We ran rev-vdW-DF2 on the band of the O-H stretch of weakly hydrogen-bonded OH bonded to Si (the higher in wavenumber of 2 such; one mode per cell) at the reacting site before the step O-H* + O-MoCl4* → (O)2MoCl3* + HCl (earlier: MoCl5 binds at O-H and loses Cl as HCl) on a-SiO2 terminated by OH at an areal density of 4.1 nm⁻² (cell area 1.5 nm²) (remark: such values missed their lab check in r2SCAN+rVV10; one small patch, and a learned potential made the glass) and found that its harmonic wavenumber is 3618 cm-1.
We ran ωB97X-D3(BJ) on gaseous VO(OH)⁻ (quartet, anion of: hydroxooxovanadium) and found that its harmonic wavenumber (mode 1 of 6 in ascending order) is 152 cm-1, its harmonic wavenumber (mode 2 of 6 in ascending order) is 256 cm-1, its harmonic wavenumber (mode 3 of 6 in ascending order) is 398 cm-1, its harmonic wavenumber (mode 4 of 6 in ascending order) is 585 cm-1, its harmonic wavenumber (mode 5 of 6 in ascending order) is 934 cm-1 and its harmonic wavenumber (mode 6 of 6 in ascending order) is 3966 cm-1.
We ran PBEsol on the band of the twist of NH2 bonded to two Hf (mixed with the wag of NH2 bonded to two Hf; 4 modes per cell) on aminated monoclinic HfO2(001), with 3.8 bridging NH2 and 3.8 bridging OH per nm² (1.1 nm² cell) (remark: such values missed their lab check in r2SCAN+rVV10) and found that its harmonic wavenumber (intensity-weighted mean) is 666 cm-1.
We ran r2SCAN+rVV10 on the band of the Ga-O stretch of OH bonded to Ga (one mode per cell) at the reacting site after the step H2O(g) → OH* + H* (at an adatom and the nearest rest atom (bare Ga and bare Ga)) on clean GaN(0001)-2×2 with Ga adatoms (1.0 nm² cell) (remark: the product may have lower forms) and found that its harmonic wavenumber is 635 cm-1 and its harmonic wavenumber with D in place of H is 648 cm-1.